Simulation summary

crystal, symmetry, case, method, remark, result
antarcticite (CaH₁₂O₆Cl₂), -, "N_{O} (3-fold site), site fraction 1/12", rVV10, -, net magnetic moment of the simulation cell (spin only) 1 μB; maximum spin magnetic moment on a single atom 0.615 μB
Ca4IrO6, R-3c, "Cd substituting for Ir, 1 in 4", r2SCAN+rVV10, -, net magnetic moment of the simulation cell (spin only) 5 μB; maximum spin magnetic moment on a single atom 0.859 μB
lanthanum zinc oxide (La₂ZnO₄), P1̄, "As_{O} (site 4 of 4), site fraction 1/16", DFT (PBEsol), -, net magnetic moment of the simulation cell (spin only) 1 μB; maximum spin magnetic moment on a single atom 0.339 μB
VAu6Cu, Pmmm, "Zn substituting for Cu, 1 in 4", DFT (r2SCAN), -, net magnetic moment of the simulation cell (spin only) 0.000 μB; maximum spin magnetic moment on a single atom 2.799 μB
Ruddlesden-Popper Sr₂TiO₄, -, "Fe_{Ti}, site fraction 1/5", DFT (PBEsol), -, net magnetic moment of the simulation cell (spin only) 2 μB; maximum spin magnetic moment on a single atom 1.673 μB
scheelite-type LuVO₄, -, "La_{V}, 12.5% La-doped", hybrid DFT (HSE06), -, net magnetic moment of the simulation cell (spin only) 2 μB
indium gallium aluminum nitride (In₄GaAl₃N₈), Cm, "V_{N}⁰ (site 6 of 8), 32 atoms per supercell", SCAN+rVV10, doubtful, net magnetic moment of the simulation cell (spin only) 0.242 μB; maximum spin magnetic moment on a single atom 0.030 μB
cadmium aluminum tin oxide (CdAl₂SnO₆), R3, "Al_{Sn}⁰, 40 atoms per supercell", DFT-LDA, "doubtful: the moment doesn't fit the electron count, so bands are partly filled on this k-mesh", net magnetic moment of the simulation cell (spin only) 0.725 μB; maximum spin magnetic moment on a single atom 0.039 μB
hexagonal LaBr₃, -, "Se_{Br}, site fraction 1/18", DFT (r2SCAN), -, net magnetic moment of the simulation cell (spin only) 1 μB; maximum spin magnetic moment on a single atom 0.487 μB
potassium copper sulfide (KCuS), P6₃/mmc, "Cuᵢ⁰, 24 atoms per supercell", DFT-LDA, doubtful, net magnetic moment of the simulation cell (spin only) 0.073 μB; maximum spin magnetic moment on a single atom 0.012 μB
BaMnWO6, P312, "neutral Ba interstitial, 27-atom cell", r2SCAN+rVV10, -, net magnetic moment of the simulation cell (spin only) 11 μB; maximum spin magnetic moment on a single atom 4.230 μB
NiC₂N₂S₂, C2/m, "Cᵢ⁰, 42 atoms per supercell", DFT (r2SCAN), -, net magnetic moment of the simulation cell (spin only) 10 μB; maximum spin magnetic moment on a single atom 1.490 μB
α-quartz SiO2, P3221, "Na substituting for Si, 16.7% Na", PBEsol+D3(BJ), doubtful: the cell's symmetry or starting geometry may have kept it from a lower structure, net magnetic moment of the simulation cell (spin only) 3 μB; maximum spin magnetic moment on a single atom 0.556 μB
β-Li₃TaO₄, C2/c, "Re_{Ta}, site fraction 1/4", vdW-DF2, -, net magnetic moment of the simulation cell (spin only) 1.999 μB; maximum spin magnetic moment on a single atom 1.468 μB
SiC, -, "P_{Si} in a sheet, 6.25% P-doped", WC, -, net magnetic moment of the simulation cell (spin only) 0.998 μB; maximum spin magnetic moment on a single atom 0.166 μB
magnesium gallium tin nitride (MgGaSnN₃), Cc, "V_{Ga}⁰, 36 atoms per supercell", r2SCAN+rVV10, -, net magnetic moment of the simulation cell (spin only) 3 μB; maximum spin magnetic moment on a single atom 0.699 μB
cadmium tin arsenide (CdSnAs₂), P4̄m2, "V_{Cd}⁰, 32 atoms per supercell", DFT (r2SCAN), "doubtful: the moment doesn't fit the electron count, so bands are partly filled on this k-mesh", net magnetic moment of the simulation cell (spin only) 0.701 μB; maximum spin magnetic moment on a single atom 0.067 μB
gallium sulfide (GaS), R3̄m, "W_{Ga}, site fraction 1/14", r2SCAN+D3(BJ), -, net magnetic moment of the simulation cell (spin only) 1 μB; maximum spin magnetic moment on a single atom 0.572 μB
WMo2VTe8, P-6m2, "Nb substituting for W, 1 in 4", r2SCAN+rVV10, "doubtful: the moment doesn't fit the electron count, so bands are partly filled on this k-mesh", net magnetic moment of the simulation cell (spin only) 3.667 μB; maximum spin magnetic moment on a single atom 1.247 μB
delafossite LaCuO2, R-3m, "As substituting for Cu, 1 in 8", PBEsol+SOC, -, net magnetic moment of the simulation cell (spin only) 1.995 μB; max. abs. orbital moment on a single atom 0.007 μB
stannite-type Cu₂HgGeS₄, -, "Pd_{Hg}, site fraction 1/4", DFT (PBEsol), "doubtful: the moment doesn't fit the electron count, so bands are partly filled on this k-mesh", net magnetic moment of the simulation cell (spin only) 0.594 μB; maximum spin magnetic moment on a single atom 0.163 μB
gallium arsenide (GaAs), -, "Sb_{Ga}, 12.5% Sb-doped", DFT (r2SCAN), doubtful, net magnetic moment of the simulation cell (spin only) 0.130 μB; maximum spin magnetic moment on a single atom 0.022 μB
zincblende Si₀.₅Ge₀.₅, -, "Rh_{Si}, site fraction 1/16", hybrid DFT (HSE06), doubtful, net magnetic moment of the simulation cell (spin only) 0.500 μB; maximum spin magnetic moment on a single atom 0.185 μB
Mn2CuGe, P4/mmm, "neutral Ge vacancy, 32-atom cell", BLYP, doubtful, net magnetic moment of the simulation cell (spin only) 44.08 μB
ordered Mg₀.₅Cd₀.₅O, I4̄2d, "V_{Mg}⁰, 32 atoms per supercell", DFT (PBEsol), -, net magnetic moment of the simulation cell (spin only) 2 μB; maximum spin magnetic moment on a single atom 0.389 μB
Sr₃Bi₂S₄Te₂, R3̄m, "Bi_{Te}⁰, 33 atoms per supercell", rVV10, "doubtful: the moment doesn't fit the electron count, so bands are partly filled on this k-mesh", net magnetic moment of the simulation cell (spin only) 0.777 μB; maximum spin magnetic moment on a single atom 0.156 μB
magnesium lanthanum niobium nitride (Mg₂LaNbN₄), Pmn2₁, "Ba_{La}, site fraction 1/4", TM, -, net magnetic moment of the simulation cell (spin only) 1 μB; maximum spin magnetic moment on a single atom 0.175 μB
CaV2O5, P21/m, "Ir substituting for Ca, 1 in 4", OFR2, -, net magnetic moment of the simulation cell (spin only) 1 μB; maximum spin magnetic moment on a single atom 0.962 μB
Cu2CdSnTe4, I-42m, "Fe substituting for Cd, 1 in 4", r2SCAN+rVV10, "doubtful: the moment doesn't fit the electron count, so bands are partly filled on this k-mesh", net magnetic moment of the simulation cell (spin only) 3.852 μB; maximum spin magnetic moment on a single atom 3.357 μB
chalcopyrite CuAlSe₂, I4̄2d, "Ru_{Cu}, site fraction 1/8", r2SCAN+D3(BJ), -, net magnetic moment of the simulation cell (spin only) 3 μB; maximum spin magnetic moment on a single atom 2.025 μB
vanadium tungsten molybdenum telluride (V₂WMoTe₈), P3m1, "Vac_{Te}⁰ (site 7 of 8), 48 atoms per supercell", SCAN+rVV10, "doubtful: the moment doesn't fit the electron count, so bands are partly filled on this k-mesh", net magnetic moment of the simulation cell (spin only) 7.546 μB; maximum spin magnetic moment on a single atom 1.715 μB
AlAsSe₃, C2/m, "V_{Al}⁰, 30 atoms per supercell", vdW-DF-C09, doubtful, net magnetic moment of the simulation cell (spin only) 0.110 μB; maximum spin magnetic moment on a single atom 0.028 μB